According to DFT-PBE, InLa4Si4Sn (P4/m) (under 4.5 GPa) has a unit cell dimension a of 7.342 Å, a c of 4.429 Å, a crystallographic density Dx of 6.271 g/cm^3, a mean nearest-neighbour (NN) spacing of 2.766 Å, a smallest first-neighbour distance of tin of 2.984 Å and a longest Sn–neighbour distance in the first coordination sphere of 2.984 Å.

At the DFT-PBEsol level, As2BiHf3Ru3 (P3) ((0001)-plane biaxial strain: +3%) shows a unit cell dimension a of 6.918 Å, a c of 3.802 Å, a crystallographic density Dx of 12.62 g/cm^3, a mean nearest-neighbour (NN) spacing of 2.625 Å, a smallest first-neighbour distance of arsenic of 2.531 Å and a longest As–neighbour distance in the first coordination sphere of 2.761 Å.